Calculated properties

We ran PBE0-D3(BJ) on gaseous SnH3(NEt2) and found that its shortest Sn–H bond distance between the central atom and a ligand is 1.707 Å, its max. Sn-H bond length (central atom to ligand) is 1.719 Å, its Sn-N bond length (central atom to ligand) is 2.038 Å, its intrinsic atomic orbital charge on the central Sn is 0.79 e and its Bader charge of the central Sn atom is 1.59 e. We ran ωB97X-D3(BJ) on gaseous SnH2(OH) (name: dihydrido(hydroxo)tin) and found that its shortest Sn–H bond length (central atom to ligand) is 1.715 Å, its longest Sn–H distance from the central atom to a ligand is 1.727 Å, its Sn-O internuclear distance is 1.975 Å, its bond angle ∠(H–Sn–H) is 112 deg, its H-Sn-O bond angle (min.) is 102 deg and its maximum H–Sn–O valence angle is 107 deg.